Computed values

compound & space group & functional & result \\
\hline
Li2SrGeS4 & I-42m & r²SCAN & magnitude of C$_Q$(Sr) 5.37 MHz; maximum strontium nuclear quadrupole resonance (NQR) frequency 0.894 MHz; main component V$_{zz}$ of the EFG tensor at Ge 0.52 ×10²¹ V/m²; EFG asymmetry parameter η at the Ge site 0.00; magnitude of C$_Q$(Ge) 2.48 MHz; maximum germanium nuclear quadrupole resonance (NQR) frequency 0.413 MHz \\
monoclinic Au6 Ba2 Bi1 Cu1 & C2/m & r²SCAN & magnitude of C$_Q$(Cu) 20.3 MHz; maximum copper nuclear quadrupole resonance (NQR) frequency 10.2 MHz; main component V$_{zz}$ of the EFG tensor at Bi 65.9 ×10²¹ V/m²; EFG asymmetry parameter η at the Bi site 0.97; magnitude of C$_Q$(Bi) 672 MHz; maximum bismuth nuclear quadrupole resonance (NQR) frequency 103 MHz \\
triclinic Cl6 Cs1 H1 Pd1 & P$\bar{1}$ & r2SCAN+rVV10 & magnitude of C$_Q$(H) 0.036 MHz; maximum hydrogen nuclear quadrupole resonance (NQR) frequency 0.030 MHz \\
monoclinic Al1 La1 Zn11 & C2/m & r²SCAN & magnitude of C$_Q$(Al) 3.09 MHz; maximum aluminum nuclear quadrupole resonance (NQR) frequency 0.878 MHz \\